formula & space group & case & functional & result \\
\hline
ordered MgS$_{0.5}$Se$_{0.25}$Te$_{0.25}$ & Amm2 & - & HSE06 & lowest zone-center optical phonon frequency (negative if imaginary) 52.92 cm^-1 \\
NaSnBr₃ & Cmc2₁, No. 36 & +1.5% (010) biaxial strain & r2SCAN+rVV10 & lowest zone-center optical phonon frequency (negative if imaginary) 28.24 cm^-1 \\
RbYSTe & R3m & fixed CsYSTe cell & HSE06 & lowest zone-center optical phonon frequency (negative if imaginary) 53.35 cm^-1 \\
NaBiSn$_{2}$O$_{6}$ & Imm2 & - & MACE-MPA-0 (machine-learned potential) & lowest zone-center optical phonon frequency (negative if imaginary) -72.25 cm^-1 \\
γ-TiAl & P4/mmm & uniaxial strain ∥ [001]: -2% & HISS & lowest zone-center optical phonon frequency (negative if imaginary) 296.6 cm^-1 \\
ScPtNiZn & I$\bar{4}$m2 & - & PBEsol & lowest zone-center optical phonon frequency (negative if imaginary) 135.8 cm^-1 \\
PbAt$_{2}$ & P6$_{3}$mc & uniaxial strain ∥ [11$\bar{2}$0]: +2.4% & rVV10 & lowest zone-center optical phonon frequency (negative if imaginary) 14.94 cm^-1 \\
TaW$_{5}$ & Cmmm & uniaxial strain ∥ [001]: -3.6% & PBEsol & lowest zone-center optical phonon frequency (negative if imaginary) 143.5 cm^-1 \\
TiRu2PtAl2 & Cmmm & - & optB88-vdW & lowest zone-center optical phonon frequency (negative if imaginary) 109.8 cm^-1 \\
RbO$_{2}$Cl & Cmcm & - & r2SCAN & lowest zone-center optical phonon frequency (negative if imaginary) 26.01 cm^-1; mean high-frequency relative permittivity 2.454; directionally averaged long-wavelength refractive index 1.566 \\
TiMo$_{4}$ & R$\bar{3}$m & fixed CrMo$_{4}$ cell & HSE06 & lowest zone-center optical phonon frequency (negative if imaginary) 227.8 cm^-1 \\
HfS$_{3}$ & P2$_{1}$/m & under +1.8% shear between [100] and [010] & HSE06+D3 & lowest zone-center optical phonon frequency (negative if imaginary) 70.04 cm^-1 \\